Simulation summary

With DFT (r2SCAN), we obtain for the (010) surface of TaNbW6 [Imm2] (11.2 Å film) a specific surface energy of 3.32 J m⁻².